Calculations on SrZnO2 (P3121) with DFT (r2SCAN) yield a direction-averaged hole mass mh (harmonic mean) of 2.453 m₀.
Calculations on Al2AsSb (Fdd2, #43) with hybrid DFT (HSE06) yield a direction-averaged hole mass mh (harmonic mean) of 0.279 m₀.
With HSE06+D3(BJ), we obtain for a nanosheet of calcium mercury bromide (Ca2HgBr6) (C2/m, #12) (3 monolayers) (remark: doubtful) a direction-averaged hole mass mh (harmonic mean) of 0.828 m₀.
With rev-vdW-DF2, we obtain for AgS2TaO7 (Cmcm, #63) a direction-averaged hole mass mh (harmonic mean) of 3.653 m₀.
With DFT (r2SCAN), we obtain for Ga2TeSe2 (P1) a direction-averaged hole mass mh (harmonic mean) of 0.366 m₀ and a mixing energy relative to Ga2Se3 and Ga2Te3 in the Cc structure of 9.314 meV/atom.
Calculations on HgB2SnO6 (R-3) with SCAN+rVV10 yield a direction-averaged hole mass mh (harmonic mean) of 1.650 m₀.
With PBEsol+U, we obtain for ZnIn4P4S (R3m, #160) a direction-averaged hole mass mh (harmonic mean) of 0.158 m₀.
With N12, we obtain for SnGeSe4 (C2/c) (remark: doubtful: the gap is so narrow that the bands may be inverted) a direction-averaged hole mass mh (harmonic mean) of 0.411 m₀.
With DFT (PBEsol), we obtain for Cd3Zn3S2Te2Se2 (Pm, #6) a direction-averaged hole mass mh (harmonic mean) of 0.175 m₀ and a mixing energy relative to Cd3Zn3S2Se4 and Cd3Zn3S2Te4 in the Pm structure of 0.009 meV/atom.
With DFT (PBEsol), we obtain for post-titanite CaGe2O5 (remark: doubtful) a direction-averaged hole mass mh (harmonic mean) of 3.724 m₀.
With WC, we obtain for cesium gold iodide (Cs3Au2I) (C2/c, #15) (remark: doubtful) a direction-averaged hole mass mh (harmonic mean) of 1.327 m₀.
With DFT-LDA, we obtain for Cu2TeCl6 (R-3, #148) (remark: doubtful) a direction-averaged hole mass mh (harmonic mean) of 4.929 m₀.